Crystal	Space group	System	Method	Quasiparticle residue Z_F at the Fermi surface in G₀W₀ starting from PBEsol	Quasiparticle band narrowing at the Fermi energy (G₀W₀ on top of PBEsol) [%]	PBEsol+G0W0 occupied QP bandwidth [eV]
Sb2O3F3	R32	start: PBEsol	G0W0@PBEsol	0.55	-11	1.53
cubic thallium tin oxide TlSnO3	Pm-3m	start: PBEsol	G0W0@PBEsol	0.57	-8	10.43
cubic Ta2O3N	Pn-3m	start: PBEsol	G0W0@PBEsol	0.59	10	0.78